Relaxed structures from a DFT study of interstitial C near the interface of SiO2 on Si3N4

They can include metastable forms and reference structures, such as a clean host or a free molecule. Learned potentials proposed many of the starting structures, and made any amorphous part.

A periodic cell (CH11N81O75Si97, charge +2), relaxed in r2SCAN:
265
Lattice="11.3 0 0 0 11.3 0 0.0291 0.0511 25.4063" pbc="T T T"
O 6.046 10.176 0.035
O 8.505 6.332 0.058
Si 6.827 8.72 0.176
O 10.559 10.693 0.246
N 10.594 7.929 0.3
Si 3.119 9.647 0.291
N 1.69 6.448 0.405
Si 9.537 2.495 0.642
O 10.617 3.788 0.813
O 5.075 5.923 0.781
N 4.128 8.339 0.811
N 1.601 9.223 0.896
Si 2.089 1.289 1.027
Si 6.218 4.763 1.026
Si 9.703 6.695 1.065
N 3.482 11.273 1.08
C 10.715 5.036 1.181
Si 5.419 11.012 1.221
N 8.138 3.169 1.284
Si 3.602 3.863 1.352
N 6.279 1.047 1.624
N 5.196 3.525 1.735
N 9.379 1.085 1.762
O 2.863 2.477 1.766
N 6.615 8.046 1.784
Si 10.7 11.247 1.796
N 0.829 0.922 2.129
Si 7.796 1.635 2.073
Si 1.68 6.185 2.062
N 0.189 5.263 2.214
Si 5.008 8.42 2.337
N 2.827 4.959 2.377
N 7.153 5.319 2.389
Si 1.252 9.196 2.606
N 5.092 10.098 2.65
N 9.169 7.078 2.741
Si 5.558 2.173 2.774
N 10.953 9.852 2.781
Si 8.034 3.935 2.877
Si 7.383 6.969 2.894
H 10.199 9.18 2.882
Si 3.728 11.03 3.009
N 1.469 7.553 3.137
N 7.116 2.532 3.456
H 3.594 6.998 3.538
N 2.371 10.147 3.539
N 4.373 1.241 3.686
Si 11.097 4.47 3.718
N 4.428 7.538 3.696
Si 0.825 1.627 3.813
N 9.552 3.781 3.755
N 1.012 3.333 3.881
Si 2.489 4.209 3.888
H 9.861 1.884 4.081
N 10.553 1.197 4.356
Si 9.672 6.705 4.408
N 6.854 7.408 4.528
N 11.176 5.974 4.643
N 2.441 5.644 4.753
Si 1.369 6.898 4.8
N 2.048 1.076 4.909
N 3.54 3.512 5.026
N 8.438 5.537 4.986
Si 3.583 1.846 5.174
H 7.506 2.379 5.217
Si 5.284 7.221 5.165
Si 1.93 10.663 5.16
Si 9.024 4.032 5.498
Si 10.328 0.275 5.742
N 9.311 7.761 5.741
N 0.356 10.357 5.664
Si 7.827 6.838 5.857
N 8.131 2.674 5.975
Si 3.364 4.988 5.998
N 4.922 5.668 6.003
N 3.132 10.1 6.249
N 8.958 10.658 6.237
N 1.888 7.679 6.251
H 5.597 10.656 6.405
H 10.565 5.312 6.581
N 5.118 8.26 6.566
N 4.223 1.502 6.719
N 10.057 4.455 6.752
Si 3.41 8.491 6.84
Si 9.338 9.053 6.842
Si 4.337 11.096 6.994
N 10.775 0.844 7.264
N 7.076 6.525 7.343
N 2.336 5.154 7.391
Si 5.856 5.246 7.42
Si 0.371 10.616 7.384
Si 7.509 2.451 7.569
N 6.106 3.515 7.631
N 7.758 9.123 7.707
Si 8.038 10.866 7.748
Si 1.871 6.769 7.792
N 6.843 0.835 7.916
Si 6.399 8.1 7.862
N 10.781 9.246 7.924
N 1.659 0.19 8.127
Si 4.715 2.537 8.118
N 0.597 3.162 8.216
Si 10.26 3.798 8.293
Si 0.559 1.49 8.384
N 3.221 7.659 8.351
N 8.968 2.682 8.51
Si 1.98 4.04 8.642
N 4.254 10.81 8.708
N 4.977 5.52 8.839
N 3.291 3.063 8.888
N 0.599 6.92 8.948
N 8.937 11.135 9.182
Si 5.706 0.344 9.251
Si 0.243 8.581 9.305
Si 2.615 10.945 9.436
Si 4.365 6.982 9.463
N 5.69 8.108 9.465
Si 9.443 1.439 9.601
N 10.24 4.833 9.647
H 5.339 4.948 9.595
N 5.136 1.837 9.716
N 1.699 9.528 9.852
N 11.13 1.269 9.95
N 1.734 4.807 10.171
H 9.423 4.758 10.236
Si 0.272 5.718 10.241
N 6.525 10.61 10.281
Si 3.598 2.272 10.435
N 2.443 0.97 10.66
Si 8.106 11.143 10.682
N 10.91 8.665 10.89
Si 5.913 9.114 10.853
N 8.467 1.551 10.978
N 3.903 6.47 11.039
H 8.812 7.016 11.064
Si 0.674 0.853 11.373
Si 2.957 5.001 11.364
Si 1.187 9.197 11.464
N 3.694 3.456 11.718
Si 9.984 7.523 11.79
N 11.191 6.24 11.861
O 7.083 8.727 11.94
N 4.498 9.167 11.892
N 8.746 10.738 12.242
Si 3.789 7.633 12.317
N 0.966 10.666 12.267
N 2.059 7.999 12.384
Si 9.111 1.159 12.498
N 10.814 1.597 12.584
O 2.259 5.402 12.785
O 5.614 4.743 12.942
Si 1.181 6.604 12.949
Si 7.466 9.934 13.013
N 6.119 11.065 13.014
Si 4.548 3.533 13.272
N 9.631 8.149 13.342
Si 4.636 10.253 13.297
O 3.289 11.142 13.484
O 5.431 2.239 13.591
H 10.216 8.952 13.555
O 8.067 1.636 13.668
N 4.662 7.06 13.76
Si 1.733 10.754 13.79
Si 6.013 5.963 13.931
O 7.465 6.746 13.915
Si 6.533 1.145 13.951
Si 0.134 1.893 14.133
O 1.194 3.102 14.204
O 0.87 6.881 14.524
Si 8.42 7.94 14.538
O 0.95 0.575 14.615
O 3.615 3.737 14.625
O 1.566 9.427 14.664
N 7.582 9.446 14.66
N 4.857 9.564 14.885
O 10.253 2.16 15.182
Si 4.529 7.939 15.248
O 6.173 5.165 15.346
Si 2.255 3.307 15.429
O 6.412 0.539 15.465
Si 1.555 8.03 15.463
Si 6.293 10.202 15.633
O 3.07 7.643 15.864
O 9.119 7.78 15.982
O 2.419 1.892 16.263
O 5.669 7.439 16.32
O 1.549 4.39 16.465
Si 6.331 5.996 16.722
Si 10.224 2.01 16.784
O 10.529 5.823 16.847
O 0.799 8.266 16.862
O 8.724 1.606 17.163
Si 9.302 6.792 17.242
O 6.139 9.999 17.247
O 0.059 0.975 17.264
O 7.832 6.088 17.335
Si 1.666 0.924 17.38
Si 0.224 4.677 17.398
O 10.58 3.386 17.514
O 1.95 10.602 17.493
O 5.441 5.212 17.783
Si 1.16 9.293 18.073
O 4.616 2.877 18.431
Si 7.939 1.863 18.539
O 7.225 3.316 18.594
Si 5.803 10.836 18.596
O 4.35 0.233 18.733
O 6.823 0.754 18.719
O 9.642 7.517 18.671
O 11.024 9.753 18.68
O 2.209 1.61 18.754
Si 5.756 3.981 18.76
O 0.597 5.072 18.915
Si 3.775 1.693 19.148
O 1.98 8.432 19.209
Si 9.937 8.881 19.503
O 9.011 1.623 19.727
O 8.523 9.617 19.753
O 5.983 9.914 19.928
O 3.665 6.505 20.119
O 5.69 4.682 20.219
Si 2.389 7.463 20.448
Si 0.69 4.963 20.513
O 3.86 2.107 20.718
O 1.761 3.788 20.816
Si 7.331 9.913 20.818
Si 4.697 5.648 21.043
O 1.207 6.448 20.964
O 10.586 8.794 21.011
Si 8.95 1.051 21.229
O 10.614 4.529 21.319
O 7.664 0.072 21.494
O 10.252 0.138 21.549
Si 3.083 3.24 21.558
O 2.825 8.42 21.713
O 5.492 6.735 21.921
O 3.915 4.571 21.991
O 7.199 8.788 21.988
O 8.949 2.416 22.12
Si 10.806 10.017 22.066
O 1.081 10.271 22.386
Si 10.024 3.571 22.502
Si 6.65 7.469 22.742
O 2.644 2.472 22.909
O 7.832 6.368 22.94
Si 2.131 9.179 22.935
O 11.245 2.708 23.144
O 10.048 9.546 23.425
O 9.3 4.428 23.709
Si 1.393 2.94 23.779
O 1.242 8.116 23.797
O 1.406 4.617 23.85
O 3.629 6.556 24.068
O 3.145 9.824 24.07
Si 8.113 5.412 24.204
N 6.107 7.814 24.355
Si 2.514 5.502 24.633
H 9.767 2.017 24.718
O 6.83 4.665 24.885
Si 9.907 9.42 25.009
O 1.493 1.925 25.072
Si 4.729 7.152 25.125
O 3.362 4.245 25.226
Si 0.976 7.966 25.371
O 8.367 9.238 25.391

A periodic cell (CH11N81O75Si97, charge +1, net moment 1 μB), relaxed in r2SCAN:
265
Lattice="11.3 0 0 0 11.3 0 0.0291 0.0511 25.4063" pbc="T T T"
O 6.334 10.133 0.097
Si 9.685 3.178 0.178
Si 6.9 8.622 0.233
O 8.987 5.93 0.331
N 1.77 6.463 0.309
Si 3.251 9.755 0.263
O 10.404 10.699 0.346
N 10.741 7.892 0.431
O 4.984 5.942 0.796
N 4.213 8.382 0.788
N 1.695 9.29 0.813
C 11.214 3.966 1.004
N 3.816 11.161 1.039
Si 6.097 4.822 1.129
Si 1.059 2.401 1.191
Si 5.563 10.957 1.23
N 8.457 3.055 1.302
Si 3.501 3.807 1.301
Si 9.982 6.665 1.374
N 6.287 1.116 1.485
O 2.606 2.514 1.7
N 5.097 3.539 1.725
N 11.177 5.233 1.83
N 6.656 7.954 1.813
Si 1.61 6.135 1.929
Si 7.865 1.503 2.029
Si 10.461 11.211 1.959
N 0.381 1.199 2.181
N 2.739 4.952 2.311
N 8.935 0.345 2.361
N 7.154 5.273 2.412
Si 5.068 8.451 2.358
Si 1.328 9.221 2.51
Si 5.574 2.154 2.673
Si 8.066 3.858 2.797
N 11.067 9.842 2.804
N 5.256 10.09 2.753
Si 3.801 11.045 2.838
Si 7.413 6.917 2.947
N 9.193 7.08 2.874
N 1.43 7.517 2.998
H 10.337 9.242 3.164
N 7.111 2.541 3.345
H 3.689 6.877 3.444
N 2.409 10.208 3.444
Si 10.987 4.576 3.532
N 4.346 1.277 3.599
N 9.506 3.846 3.74
N 4.426 7.525 3.675
H 9.682 1.284 3.843
N 0.922 3.457 3.768
Si 2.434 4.252 3.848
Si 0.639 1.743 3.875
N 10.427 1.37 4.546
N 11.193 6.003 4.54
Si 9.67 6.706 4.532
N 6.857 7.369 4.57
N 2.469 5.69 4.704
Si 1.381 6.924 4.697
N 1.958 1.15 4.85
N 3.465 3.528 4.984
Si 3.544 1.858 5.075
N 8.471 5.542 5.11
Si 1.898 10.72 5.056
H 7.419 2.426 5.189
Si 5.268 7.219 5.153
Si 9.035 3.981 5.455
N 0.347 10.386 5.659
Si 10.291 0.297 5.802
N 9.302 7.764 5.838
Si 7.811 6.83 5.927
N 8.041 2.706 5.957
Si 3.335 4.994 5.96
N 4.894 5.668 6.006
N 1.854 7.699 6.185
N 3.09 10.139 6.187
N 8.934 10.661 6.277
H 10.862 4.988 6.392
H 5.567 10.678 6.384
N 5.083 8.276 6.546
N 10.186 4.28 6.644
N 4.176 1.528 6.663
Si 3.368 8.526 6.778
Si 9.319 9.071 6.9
Si 4.296 11.124 6.944
N 10.766 0.827 7.32
N 2.279 5.163 7.35
Si 5.807 5.258 7.431
N 7.022 6.54 7.396
Si 0.393 10.616 7.368
Si 7.469 2.47 7.55
N 6.066 3.532 7.654
Si 1.828 6.79 7.73
N 7.717 9.138 7.746
Si 7.995 10.879 7.753
N 6.806 0.849 7.912
Si 6.345 8.124 7.861
N 10.785 9.27 7.946
N 1.661 0.188 8.142
Si 4.676 2.536 8.082
Si 10.265 3.77 8.242
N 0.601 3.138 8.261
N 3.171 7.687 8.3
Si 0.556 1.472 8.419
N 8.94 2.69 8.494
Si 1.965 4.054 8.623
N 4.232 10.82 8.672
N 4.9 5.542 8.835
N 3.275 3.083 8.879
N 0.589 6.94 8.934
Si 5.672 0.351 9.229
N 8.891 11.15 9.194
Si 0.251 8.595 9.308
Si 4.296 7.014 9.438
Si 2.616 10.946 9.437
N 5.622 8.139 9.465
Si 9.416 1.45 9.594
N 10.228 4.839 9.58
H 5.255 4.972 9.596
N 5.101 1.839 9.699
N 1.709 9.53 9.876
N 11.102 1.258 9.975
H 9.367 4.835 10.108
N 1.713 4.821 10.156
Si 0.248 5.726 10.202
N 6.476 10.635 10.297
Si 3.577 2.285 10.419
N 2.428 0.977 10.668
Si 8.061 11.168 10.684
N 10.905 8.679 10.893
Si 5.872 9.131 10.852
N 8.445 1.572 10.984
N 3.859 6.492 11.03
H 8.794 7.043 11.044
Si 0.656 0.856 11.384
Si 2.928 5.013 11.35
Si 1.176 9.206 11.475
N 3.672 3.467 11.714
N 11.165 6.242 11.835
Si 9.971 7.534 11.772
O 7.045 8.737 11.94
N 4.467 9.173 11.915
N 8.708 10.752 12.244
Si 3.762 7.635 12.322
N 0.948 10.672 12.284
N 2.034 8.004 12.41
Si 9.081 1.17 12.501
N 10.787 1.596 12.605
O 2.229 5.402 12.778
O 5.601 4.737 12.947
Si 1.148 6.6 12.938
Si 7.438 9.937 13.015
N 6.088 11.064 13.041
Si 4.519 3.536 13.269
N 9.619 8.154 13.331
Si 4.611 10.245 13.322
H 10.189 8.972 13.529
O 3.262 11.127 13.531
O 5.396 2.24 13.619
O 8.036 1.641 13.68
N 4.652 7.052 13.762
Si 1.701 10.747 13.81
Si 6.008 5.962 13.925
O 7.458 6.75 13.906
Si 6.505 1.146 13.97
Si 0.108 1.888 14.148
O 1.164 3.101 14.23
O 0.829 6.864 14.52
Si 8.416 7.939 14.532
O 0.927 0.574 14.635
O 3.586 3.751 14.629
O 1.506 9.422 14.684
N 7.571 9.441 14.665
N 4.846 9.549 14.91
O 10.234 2.148 15.21
O 6.193 5.165 15.34
Si 4.509 7.921 15.254
Si 2.237 3.3 15.444
O 6.394 0.53 15.487
Si 1.518 8.012 15.457
Si 6.285 10.19 15.647
O 3.039 7.627 15.843
O 9.118 7.76 15.977
O 2.431 1.877 16.259
O 5.622 7.406 16.35
O 1.519 4.355 16.51
Si 6.322 5.976 16.729
Si 10.228 1.968 16.807
O 10.498 5.792 16.875
O 0.795 8.236 16.88
O 8.748 1.499 17.193
O 0.085 0.953 17.275
Si 9.293 6.795 17.259
O 6.155 9.967 17.266
Si 1.692 0.892 17.37
Si 0.187 4.646 17.438
O 7.812 6.112 17.367
O 1.979 10.569 17.472
O 10.546 3.349 17.551
O 5.458 5.129 17.765
Si 1.215 9.254 18.082
O 4.671 2.779 18.409
Si 7.964 1.781 18.564
O 7.271 3.246 18.58
Si 5.827 10.763 18.644
O 2.245 1.562 18.746
Si 5.794 3.9 18.738
O 9.66 7.526 18.681
O 11.104 9.72 18.743
O 4.369 0.149 18.803
O 6.827 0.697 18.768
O 0.534 5.048 18.96
Si 3.806 1.631 19.157
O 2.084 8.387 19.176
Si 9.984 8.87 19.546
O 9.032 1.532 19.753
O 8.574 9.624 19.774
O 6.036 9.823 19.962
O 5.734 4.594 20.196
O 3.805 6.526 20.187
Si 2.494 7.463 20.456
Si 0.696 4.989 20.557
O 3.868 2.099 20.707
O 1.767 3.804 20.836
O 1.29 6.458 20.946
Si 7.383 9.842 20.862
Si 4.814 5.593 21.067
O 10.594 8.785 21.069
Si 8.945 1.002 21.273
O 10.57 4.644 21.39
O 7.664 11.316 21.538
Si 3.105 3.231 21.558
O 10.242 0.117 21.656
O 2.899 8.453 21.688
O 3.971 4.542 21.98
O 5.761 6.541 21.957
O 7.327 8.676 22.004
O 8.912 2.445 22.073
Si 10.856 9.998 22.139
O 1.142 10.284 22.349
Si 10.048 3.517 22.456
Si 6.814 7.374 22.832
O 2.686 2.469 22.913
O 0.052 2.715 22.864
Si 2.21 9.211 22.924
O 8.08 6.345 23.174
O 10.187 9.514 23.531
Si 1.4 3.02 23.678
O 1.448 4.697 23.677
O 1.295 8.139 23.751
O 9.351 4.166 23.997
O 3.699 6.565 23.996
O 3.255 9.822 24.017
N 6.176 7.73 24.387
Si 8.237 5.392 24.452
Si 2.557 5.525 24.538
O 9.838 1.842 24.816
O 1.249 2.152 25.021
H 10.092 0.938 25.095
O 6.893 4.735 25.052
Si 4.729 7.181 25.123
Si 9.966 9.327 25.112
O 3.328 4.239 25.164
Si 1.092 8.01 25.341
O 8.473 8.827 25.315

A periodic cell (CH11N81O75Si97, charge +1, net moment 1 μB), relaxed in r2SCAN:
265
Lattice="11.3 0 0 0 11.3 0 0.0291 0.0511 25.4063" pbc="T T T"
O 6.272 10.152 0.165
Si 9.623 3.267 0.308
N 1.682 6.434 0.318
Si 6.817 8.63 0.277
Si 3.165 9.75 0.303
N 10.643 7.905 0.448
O 10.241 10.689 0.373
O 11.161 3.184 0.645
O 8.854 5.944 0.554
N 1.603 9.283 0.826
N 4.125 8.406 0.862
Si 1.013 1.994 0.97
O 4.81 6.016 0.986
N 3.726 11.168 1.079
Si 5.888 4.871 1.312
Si 5.472 10.966 1.276
N 8.448 2.94 1.399
Si 3.332 3.77 1.372
N 6.196 1.129 1.547
Si 9.94 6.715 1.498
O 2.405 2.471 1.65
N 4.927 3.549 1.879
N 6.594 7.97 1.879
N 11.102 5.556 2.035
Si 1.449 6.138 1.954
Si 10.336 11.118 1.979
Si 7.772 1.435 2.145
N 0.32 1.044 2.183
N 2.574 4.928 2.343
Si 4.993 8.462 2.406
N 8.831 0.27 2.475
N 7.036 5.254 2.548
Si 1.254 9.21 2.534
Si 5.471 2.156 2.739
Si 7.969 3.833 2.836
N 10.97 9.774 2.843
N 5.173 10.104 2.804
Si 3.711 11.046 2.875
Si 7.35 6.928 3.006
N 9.09 7.127 3.015
N 1.45 7.556 3.054
H 10.26 9.123 3.147
N 7.024 2.524 3.412
Si 10.904 4.689 3.503
H 3.61 6.929 3.505
N 2.318 10.226 3.469
N 4.243 1.276 3.642
N 4.397 7.52 3.734
H 9.604 1.196 3.822
Si 0.547 1.761 3.833
N 0.775 3.487 3.793
N 9.404 3.942 3.766
Si 2.294 4.272 3.887
N 10.334 1.392 4.535
Si 9.643 6.778 4.639
N 2.402 5.713 4.74
N 11.139 6.05 4.69
Si 1.332 6.967 4.721
N 6.819 7.265 4.666
N 1.851 1.176 4.861
N 3.345 3.539 5.015
Si 3.433 1.873 5.096
Si 1.817 10.744 5.064
H 7.355 2.401 5.232
Si 5.201 7.191 5.214
N 8.509 5.547 5.37
Si 9 3.91 5.457
N 0.271 10.405 5.685
Si 10.229 0.326 5.804
N 9.223 7.81 5.942
N 7.984 2.684 5.997
Si 3.256 4.999 5.981
N 4.82 5.665 6.067
Si 7.763 6.868 6.06
N 1.812 7.736 6.216
N 3.026 10.172 6.201
H 10.895 4.899 6.332
N 8.871 10.699 6.317
H 5.512 10.701 6.398
N 10.172 4.254 6.647
N 5.03 8.294 6.576
N 4.107 1.549 6.673
Si 3.308 8.56 6.797
Si 4.238 11.149 6.949
Si 9.258 9.127 6.976
N 10.707 0.874 7.322
N 2.208 5.189 7.376
Si 0.331 10.657 7.385
Si 5.729 5.276 7.493
N 6.938 6.572 7.494
Si 7.397 2.494 7.594
N 6.002 3.553 7.681
Si 1.777 6.823 7.745
N 7.645 9.184 7.801
Si 7.927 10.925 7.78
N 6.736 0.881 7.937
Si 6.269 8.168 7.914
N 10.728 9.322 7.995
Si 4.603 2.549 8.085
N 1.597 0.227 8.163
N 0.51 3.19 8.281
Si 10.182 3.817 8.3
N 3.123 7.71 8.324
Si 0.488 1.506 8.43
N 8.866 2.739 8.542
Si 1.906 4.091 8.646
N 4.176 10.842 8.68
N 3.191 3.084 8.877
N 4.819 5.548 8.89
N 0.544 6.974 8.957
N 8.827 11.205 9.217
Si 5.606 0.372 9.25
Si 0.216 8.631 9.336
Si 2.566 10.975 9.447
Si 4.231 7.036 9.472
N 5.548 8.169 9.505
Si 9.361 1.491 9.642
N 10.157 4.911 9.601
N 5.035 1.863 9.703
H 5.178 4.991 9.659
N 1.676 9.556 9.891
N 11.058 1.301 9.996
H 9.307 4.91 10.147
N 1.656 4.834 10.185
Si 0.207 5.768 10.228
N 6.414 10.666 10.325
Si 3.522 2.309 10.425
N 2.382 0.998 10.684
Si 8 11.198 10.711
N 10.886 8.706 10.922
Si 5.815 9.158 10.887
N 8.402 1.596 11.041
N 3.804 6.509 11.058
H 8.767 7.085 11.066
Si 0.632 0.859 11.402
Si 2.885 5.027 11.377
Si 1.165 9.216 11.499
N 3.673 3.498 11.696
Si 9.948 7.567 11.796
N 11.129 6.264 11.86
O 7.003 8.738 11.946
N 4.42 9.194 11.952
N 8.676 10.741 12.24
N 0.956 10.679 12.309
Si 3.737 7.644 12.352
N 2.005 8.005 12.428
Si 9.069 1.145 12.537
N 10.763 1.57 12.62
O 2.183 5.399 12.806
O 5.656 4.761 12.87
Si 1.116 6.611 12.966
Si 7.418 9.922 13.029
N 6.074 11.051 13.074
Si 4.596 3.546 13.207
N 9.62 8.19 13.351
Si 4.584 10.253 13.367
O 5.484 2.254 13.54
H 10.187 9.009 13.545
O 3.248 11.157 13.589
O 8.076 1.577 13.767
N 4.662 7.039 13.755
Si 6.038 5.965 13.889
O 7.481 6.767 13.898
Si 1.689 10.736 13.852
Si 6.516 1.127 14.002
O 1.388 2.888 14.008
Si 0.155 1.86 14.132
O 0.813 6.875 14.547
O 3.694 3.735 14.577
Si 8.43 7.949 14.555
O 0.82 0.485 14.691
O 1.567 9.393 14.707
N 7.569 9.437 14.677
N 4.835 9.521 14.931
O 10.415 2.371 15.232
Si 2.333 3.206 15.303
O 6.233 5.129 15.278
Si 4.527 7.881 15.264
O 6.354 0.513 15.514
Si 1.546 7.991 15.492
Si 6.278 10.163 15.658
O 3.062 7.564 15.851
O 9.152 7.764 15.987
O 2.489 1.828 16.205
O 1.521 4.3 16.215
O 5.664 7.351 16.323
Si 6.382 5.921 16.68
Si 10.336 2.06 16.817
O 10.574 5.773 16.802
O 0.844 8.222 16.918
O 8.822 1.6 17.062
Si 9.357 6.746 17.227
O 0.147 0.993 17.284
Si 0.336 4.655 17.287
O 7.883 6.041 17.293
O 6.187 9.874 17.258
Si 1.755 0.89 17.37
O 1.994 10.563 17.497
O 10.692 3.394 17.636
O 5.541 5.063 17.716
Si 1.266 9.237 18.127
O 4.777 2.752 18.391
Si 8.042 1.722 18.462
O 6.908 0.632 18.624
O 7.369 3.19 18.6
Si 5.892 10.707 18.62
O 2.36 1.563 18.723
Si 5.901 3.87 18.727
O 1.043 5.11 18.655
O 9.731 7.423 18.668
O 4.442 0.104 18.751
O 11.145 9.639 18.808
Si 3.925 1.594 19.135
O 2.199 8.404 19.194
O 9.155 1.33 19.563
Si 10.037 8.739 19.584
O 8.606 9.448 19.827
O 6.09 9.798 19.957
O 5.875 4.623 20.155
Si 1.054 4.891 20.249
O 3.943 6.525 20.173
Si 2.613 7.436 20.444
O 2.154 3.772 20.63
O 4.101 2.002 20.695
O 10.925 4.305 20.784
O 1.437 6.364 20.834
Si 7.418 9.783 20.888
Si 9.079 0.868 21.105
Si 4.95 5.593 21.057
O 10.649 8.602 21.101
Si 3.368 3.18 21.523
O 10.323 11.233 21.498
O 7.743 11.291 21.458
O 2.954 8.368 21.739
O 9.179 2.32 21.832
Si 10.406 3.375 22.002
O 4.193 4.497 21.99
O 5.832 6.561 21.976
O 7.294 8.717 22.114
Si 10.896 9.864 22.125
O 1.174 10.191 22.324
O 0.292 2.475 22.619
O 2.906 2.437 22.869
Si 6.778 7.41 22.947
Si 2.221 9.133 22.948
O 9.902 4.415 23.14
O 8.001 6.426 23.424
O 10.178 9.499 23.528
Si 1.531 2.824 23.581
H 8.289 3.201 23.746
O 1.483 4.508 23.695
O 1.257 8.099 23.764
C 9.022 3.931 24.118
O 3.639 6.505 24.057
O 3.225 9.779 24.059
N 6.034 7.756 24.463
Si 2.484 5.453 24.581
Si 8.054 5.414 24.679
O 1.416 1.775 24.83
Si 9.875 9.322 25.102
O 3.314 4.216 25.237
Si 4.608 7.177 25.207
O 6.673 4.803 25.266
O 8.368 8.824 25.261
Si 1.001 7.984 25.352
